[HSE06] WRh3 (I4/mmm), (100) surface plane, 9.5 Å thick layer: work function = 4.82 eV
[r2SCAN+D3(BJ)-ATM] TiMoAl2 (Imm2), (010) surface plane, 10.5 Å thick layer: work function = 4.34 eV
[LDA] In3BiTe4 (I4/mmm), (100) surface plane, 12.5 Å thick layer: work function = 4.64 eV
[r2SCAN] Co2Ni2Cu (P-3m1), (10-10) surface, 6.4 Å film: work function = 4.28 eV